When CuAg6 (space group C2/m) is calculated with r2SCAN meta-GGA, the theoretical Eg is 0.0 eV.